DFT results

TiNbCo4 (space group No. 51) / r²SCAN+rVV10 / D(E) averaged from about 0.4 eV below to about 0.4 eV above EF: 1.096 states/eV per atom / spin polarization around the Fermi energy: -5.65 % / largest single-site spin moment (m_max): 1.480 μ_B
Mo4AlSe8 (space group F-43m), started as Imm2 / SCAN (remark: doubtful: the cell's symmetry or starting geometry may have kept it from a lower structure) / D(E) averaged from about 0.4 eV below to about 0.4 eV above EF: 0.355 states/eV per atom / spin polarization around the Fermi energy: -43.79 % / largest single-site spin moment (m_max): 0.237 μ_B / E − E(F-43m): 0.00 meV/atom
HfTi2V3N6 (space group No. 12), under uniaxial strain of +1% in the [001] direction / r2SCAN / D(E) averaged from about 0.4 eV below to about 0.4 eV above EF: 0.548 states/eV per atom / total energy per atom referenced to zero strain: 1.304 meV/atom / uniaxial stress σ (positive in tension): 4.525 GPa
ordered Zr0.25Ti0.75Si (space group No. 36), biaxially strained by +3% in the (100) plane / r2SCAN / D(E) averaged from about 0.4 eV below to about 0.4 eV above EF: 0.396 states/eV per atom / total energy per atom referenced to zero strain: 22.82 meV/atom / mean biaxial stress (tension positive): 7.496 GPa
SnSi7C5Ge3 (space group No. 6), biaxially strained by +1.5% in the (010) plane / GFN1-xTB (tight binding) / D(E) averaged from about 0.4 eV below to about 0.4 eV above EF: 0.227 states/eV per atom
Ti2TaRh6Pt3 (space group Pmm2), on the lattice of Ti2TaCo6Pt3 / r2SCAN / D(E) averaged from about 0.4 eV below to about 0.4 eV above EF: 0.454 states/eV per atom
Ti4Co7Ge6 (space group Im-3m), at 4 GPa / PBE (remark: doubtful) / D(E) averaged from about 0.4 eV below to about 0.4 eV above EF: 0.590 states/eV per atom
Mo3ReS8 (space group Imm2), -2.4% uniaxial strain along [100] / GFN1-xTB (tight binding) (remark: doubtful: it relaxed to a cell whose proportions differ from the given one's by over 8%) / D(E) averaged from about 0.4 eV below to about 0.4 eV above EF: 0.238 states/eV per atom / total energy per atom referenced to zero strain: 3.552 meV/atom / uniaxial stress σ (positive in tension): -2.607 GPa
Hf2Sn2PtTe10 (space group P3m1) / SCAN / D(E) averaged from about 0.4 eV below to about 0.4 eV above EF: 0.335 states/eV per atom
MoFeIr2B2 (space group No. 31), biaxially strained by +2% in the (010) plane / PBEsol / D(E) averaged from about 0.4 eV below to about 0.4 eV above EF: 0.633 states/eV per atom / spin polarization around the Fermi energy: -11.07 % / largest single-site spin moment (m_max): 2.260 μ_B / total energy per atom referenced to zero strain: 9.393 meV/atom / mean biaxial stress (tension positive): 6.486 GPa
ordered Hf0.125Ti0.875Si (space group No. 6), -4.5% (001) biaxial strain, out-of-plane dimension fixed / PBE / D(E) averaged from about 0.4 eV below to about 0.4 eV above EF: 0.355 states/eV per atom
As2AlB3N6 (space group No. 156), at 4 GPa / LDA / D(E) averaged from about 0.4 eV below to about 0.4 eV above EF: 0.194 states/eV per atom
MoGeSi (space group No. 62), +2.4% (001) biaxial strain, out-of-plane dimension fixed / PBE / D(E) averaged from about 0.4 eV below to about 0.4 eV above EF: 0.120 states/eV per atom
WTiO4 (space group No. 31), biaxially strained by -1% in the (001) plane / r2SCAN / D(E) averaged from about 0.4 eV below to about 0.4 eV above EF: 0.396 states/eV per atom / total energy per atom referenced to zero strain: 2.180 meV/atom / mean biaxial stress (tension positive): -3.015 GPa
Sb4Ga2PNAs4 (space group C222) / LDA / D(E) averaged from about 0.4 eV below to about 0.4 eV above EF: 0.445 states/eV per atom
MnRu2Al (space group I4/mmm) / PBEsol / D(E) averaged from about 0.4 eV below to about 0.4 eV above EF: 0.452 states/eV per atom / largest single-site spin moment (m_max): 2.414 μ_B